Crystal; Space group; System; Theory; Remark; Result
Ge₃SSeTe; Cm; -; r²SCAN; doubtful: it relaxed to a cell whose proportions differ from the given one's by over 8%; volume per atom 24.5 Å³/atom
C₁₅H₁₀O₂; P1̄; at 1 GPa; HSE06+D3(BJ); -; calculated Eg (direct) 2.417 eV
C₂IKN₂; C2/m; uniaxially strained by +2% along [010], zero transverse strain; mBEEF; -; "total energy per atom referenced to zero strain 0.006 meV/atom; longitudinal stress in uniaxial tension (+) or compression (−) 0.304 GPa"
spinel Li₂MoO₄; -; -; LDA+U; doubtful; direction-averaged hole mass mh (harmonic mean) 1.671 m_e